Crystal  Symmetry  Case  Method  Remark  Result
padmaite (BiPdSe)  -  -  r2SCAN, for the best-conducting or the mean polarisation  above a zero of ε1 at 0.31 eV that is too damped to count  lowest plasmon excitation energy (polarization-averaged or polarized along the best-conducting direction) 17.80 eV
monoclinic ordered LiGa0.5Al0.5O2  #4  -  r2SCAN+rVV10  -  calculated electronic band gap 4.8 eV
NaMg2AgP  P4/nmm  -  r2SCAN+rVV10, from the optical spectrum  -  free-carrier plasma energy 2.99 eV
rhombohedral Gd2NiCoO6  #148  -  r2SCAN+U  -  crystallographic density Dx 8.12 g cm⁻³; E_hull (compound itself excluded from the hull) 28 meV per atom
2H-CdI2  -  -  DFT (r2SCAN)  -  m*_DOS,e 1.87 m_e; minimum directional electron effective mass 0.44 m_e; electron effective mass in the heaviest direction 0.93 m_e; energy of the next band above the CBM at the same k-point, relative to the CBM 2.83 eV; hole density-of-states effective mass 5.30 m_e; lowest hole effective mass in any crystal direction 0.76 m_e
monoclinic SiAs  -  -  r2SCAN+rVV10  -  static k value 10
tetragonal CuCl  #138  temperature: 600, doping: 21  a relaxation time of 10 fs in r2SCAN with spin-orbit coupling  -  maximum n-type power factor at 600 K (τ = 10 fs) 10.1 μW/(cm K²); p-type PF_max (600 K, τ = 10 fs) 38.2 μW/(cm K²)
monoclinic ScAsP4  #11  -  DFT (r2SCAN)  -  ΔHf -0.5 eV/atom